First-principles data

DFT-r2SCAN run on VGaO2 (R-3m) finished: unit-cell parameter a = 2.783 angstrom, lattice parameter c = 19.45 angstrom, ρ = 5.829 g/cc, avg. NN distance r_NN = 2.003 angstrom, shortest nearest-neighbor distance = 1.970 angstrom
DFT (LDA) run on Ti₃Ni₄ (#148), sodium substitutional on nickel (14-fold site), 1 in 16 (remark: doubtful: it includes the strain energy of another functional's geometry) finished: substitution energy = 2.79 eV